First-principles data

Q: What does HISS give for hafnium-site tantalum (TaHf) in Y₂HfN₃ in P3̄m1, no. 164 (1 in 4)?
A: The density of electronic states g(E) within roughly 0.4 eV on either side of the Fermi level is 0.177 states/eV per atom.

Task: estimate the HSE result for titanium-site rhodium (RhTi) in L10 TiAl (25% Rh).
Answer: density of electronic states g(E) within roughly 0.4 eV on either side of the Fermi level 0.507 states/eV per atom

Task: estimate the PBEsol+SOC result for cobalt-site rhodium (RhCo) (site 1 of 2) in RuCo₄Cu₉ in P6̄m2, no. 187 (25% Rh).
Answer: density of electronic states g(E) within roughly 0.4 eV on either side of the Fermi level 0.861 states/eV per atom, net μ_spin per cell 4.768 μ_B, largest on-site spin moment 1.601 μ_B and largest single-atom μ_orb (magnitude) 0.071 μ_B

Q: What does HISS+SOC give for aluminum-site zinc (ZnAl) in YAlC in Cmcm, no. 63 (1 in 12)?
A: The density of electronic states g(E) within roughly 0.4 eV on either side of the Fermi level is 0.091 states/eV per atom.

Task: estimate the r²SCAN result for indium-site lead (PbIn) in Cu₅In in P6̄2m, no. 189 (1 in 6).
Answer: density of electronic states g(E) within roughly 0.4 eV on either side of the Fermi level 0.290 states/eV per atom

Q: What does r²SCAN give for a neutral missing chromium atom (VCr) (next to 4 Cr and 8 Ni) in Cr₃Ni₅ in Cmmm, no. 65 (32-atom cell) (remark: doubtful)?
A: The density of electronic states g(E) within roughly 0.4 eV on either side of the Fermi level is 1.087 states/eV per atom, the near-E_F spin polarization is 36.50 %, the net μ_spin per cell is 22.68 μ_B and the largest on-site spin moment is 2.888 μ_B.

Task: estimate the GGA-PBEsol result for a neutral Mo vacancy in VNbMo2O10 in P4mm (28-atom cell).
Answer: density of electronic states g(E) within roughly 0.4 eV on either side of the Fermi level 0.236 states/eV per atom, near-E_F spin polarization -50.82 %, net μ_spin per cell 2 μ_B and largest on-site spin moment 0.260 μ_B

Task: estimate the r²SCAN result for AlTa₂W₅ in Pm, no. 6.
Answer: density of electronic states g(E) within roughly 0.4 eV on either side of the Fermi level 0.580 states/eV per atom, isotropic shear modulus μ (Hill approximation) 106.8 GPa, polycrystalline Young's modulus (Hill) 281.6 GPa, ν_VRH 0.319, v_L (polycrystal) 4.903 km/s and polycrystalline transverse sound velocity 2.529 km/s

Q: What does GGA-PBEsol give for niobium-site tungsten (WNb) (next to 4 C and 1 N) in Zr₂Nb₂CN in P4mm, no. 99 (1 in 8)?
A: The density of electronic states g(E) within roughly 0.4 eV on either side of the Fermi level is 0.733 states/eV per atom.

Task: estimate the GGA-PBEsol result for indium-site lithium (LiIn) (11-fold site) in Pt₂In₃ in P3̄m1, no. 164 (1 in 18).
Answer: density of electronic states g(E) within roughly 0.4 eV on either side of the Fermi level 0.257 states/eV per atom

Task: estimate the rVV10 result for molybdenum-site scandium (ScMo) (site 1 of 3) in Mo₃SnS₇Te in P3m1, no. 156 (1 in 9).
Answer: density of electronic states g(E) within roughly 0.4 eV on either side of the Fermi level 0.217 states/eV per atom

Task: estimate the GGA-PBEsol result for Hf substituting for Ta in TaNbCo3Cu in R3m (1 in 4).
Answer: density of electronic states g(E) within roughly 0.4 eV on either side of the Fermi level 1.318 states/eV per atom

Task: estimate the r²SCAN-L result for silver-site platinum (PtAg) in Ru₆IrAg in P4/mmm, no. 123 (1 in 4).
Answer: density of electronic states g(E) within roughly 0.4 eV on either side of the Fermi level 1.164 states/eV per atom

Task: estimate the OFR2 result for Ta₃Si in I4̄, no. 82.
Answer: density of electronic states g(E) within roughly 0.4 eV on either side of the Fermi level 0.647 states/eV per atom

Q: What does HSE give for scandium-site magnesium (MgSc) in ScRhPt₂ in P4/mmm, no. 123 (1 in 8)?
A: The density of electronic states g(E) within roughly 0.4 eV on either side of the Fermi level is 0.586 states/eV per atom.

Task: estimate the GGA-PBEsol result for L12 ScAl3 in Pm-3m.
Answer: density of electronic states g(E) within roughly 0.4 eV on either side of the Fermi level 0.326 states/eV per atom

Task: estimate the GGA-PBEsol result for RhNiCu₂ in I4̄m2, no. 119.
Answer: density of electronic states g(E) within roughly 0.4 eV on either side of the Fermi level 1.151 states/eV per atom, near-E_F spin polarization -26.94 % and largest on-site spin moment 0.558 μ_B

Q: What does GGA-PBEsol give for Ti₄Co₄Cu₄Ga₂AlIn in I4̄2m, no. 121?
A: The density of electronic states g(E) within roughly 0.4 eV on either side of the Fermi level is 0.776 states/eV per atom and the mixing energy relative to Ti₂Co₂Cu₂GaAl and Ti₂Co₂Cu₂GaIn in the P4̄m2 structure is -2.742 meV atom⁻¹.

Q: What does r²SCAN give for Pt substituting for Ag in PdAg3 in P63/mmc (1 in 18)?
A: The density of electronic states g(E) within roughly 0.4 eV on either side of the Fermi level is 0.301 states/eV per atom.

Task: estimate the BEEF-vdW result for Pt₂CoNi₄Al₇ in Pm, no. 6.
Answer: density of electronic states g(E) within roughly 0.4 eV on either side of the Fermi level 0.453 states/eV per atom, near-E_F spin polarization -4.08 %, largest on-site spin moment 0.580 μ_B and mixing energy relative to Pt₂Ni₅Al₇ and Pt₂Co₅Al₇ in the P2/m structure 4.404 meV atom⁻¹

Q: What does r²SCAN+rVV10 give for a neutral missing scandium atom (VSc) in SrSc₂FeO₆ in R3̄, no. 148 (30-atom cell)?
A: The density of electronic states g(E) within roughly 0.4 eV on either side of the Fermi level is 0.030 states/eV per atom, the near-E_F spin polarization is -67.01 %, the net μ_spin per cell is 9 μ_B and the largest on-site spin moment is 2.451 μ_B.

Q: What does HSE give for a neutral hafnium antisite on the niobium site (Hf_Nb) (site 1 of 2) in HfNb₂VN₄ in P3m1, no. 156 (32-atom cell)?
A: The density of electronic states g(E) within roughly 0.4 eV on either side of the Fermi level is 0.215 states/eV per atom.

Q: What does GGA-PBEsol give for Sc₂Nb₃C₄ in C2/m, no. 12?
A: The density of electronic states g(E) within roughly 0.4 eV on either side of the Fermi level is 0.347 states/eV per atom.

Q: What does HSE give for Mg substituting for Bi in PtPdAuBi in F-43m (1 in 8)?
A: The density of electronic states g(E) within roughly 0.4 eV on either side of the Fermi level is 0.288 states/eV per atom.

Task: estimate the HISS result for Sr₂Ca₆IrPd in Fm3̄m, no. 225.
Answer: density of electronic states g(E) within roughly 0.4 eV on either side of the Fermi level 0.595 states/eV per atom

Task: estimate the HSEsol result for rhodium-site platinum (PtRh) (12-fold site) in LaRh₆Sn₄ in P6̄m2, no. 187 (1 in 18).
Answer: density of electronic states g(E) within roughly 0.4 eV on either side of the Fermi level 0.325 states/eV per atom

Q: What does r²SCAN give for Co₈PdS₈ in I4/mmm, no. 139?
A: The density of electronic states g(E) within roughly 0.4 eV on either side of the Fermi level is 0.483 states/eV per atom.

Task: estimate the GGA-PBEsol result for a neutral iridium antisite on the copper site (IrCu) in IrNiCu₂Al₄ in Cmm2, no. 35 (32-atom cell).
Answer: density of electronic states g(E) within roughly 0.4 eV on either side of the Fermi level 0.221 states/eV per atom

Q: What does mBEEF give for a neutral S-on-Se antisite in TiMo3S6Se2 in Pmm2 (24-atom cell)?
A: The density of electronic states g(E) within roughly 0.4 eV on either side of the Fermi level is 0.309 states/eV per atom.

Q: What does SOGGA give for Al substituting for Pt in BaPt4Ge12 in Im-3 (1 in 8)?
A: The density of electronic states g(E) within roughly 0.4 eV on either side of the Fermi level is 0.457 states/eV per atom.

Q: What does AM05 give for a neutral missing aluminum atom (VAl) (10-fold site) in PdAl₅ in I4/mcm, no. 140 (48-atom cell)?
A: The density of electronic states g(E) within roughly 0.4 eV on either side of the Fermi level is 0.307 states/eV per atom.

Task: estimate the LDA result for Nb₄O₅ in P4₂/nmc, no. 137.
Answer: density of electronic states g(E) within roughly 0.4 eV on either side of the Fermi level 0.326 states/eV per atom